DFT results

## Si(100)-(2×1), with one Cl on each dimer atom, etch step (*Ge)(*Si)SiCl2 + HCl(g) → (*Si)SiCl3 + *GeH (HCl breaking the Si-Ge back bond; once the site has reacted with 1 Cl2; Ge in place of one of the site's Si neighbours), 1.18 nm² cell
r2SCAN+rVV10 results
remark: includes the strain of a crowded layer
d(Si–Cl) of the new bond in the product: 2.04 Å
d(Ge–H) of the new bond in the product: 1.53 Å

## amorphous SiO2 surface bearing 4.1 OH per square nanometer, etch step (*O)2SiCl2 + HCl(g) + H2O(g) → (*O)SiCl3 + *OH + H2O(g) (HCl breaking the Si-O back bond, with H2O as the proton's relay; once the site has reacted with 1 HCl), at the Si that starts bonded to O at 1.60, O at 1.61, Cl at 2.02 and Cl at 2.04 Å, whose 1.61 Å bond breaks, 1.45 nm² cell
r2SCAN+rVV10 results
remark: one patch of a glass that a learned potential made; one site of one small amorphous model; the surface is metastable, as it has a lower form
newly formed Si–Cl bond distance in the product state: 2.03 Å
newly formed O–H bond distance in the product state: 0.97 Å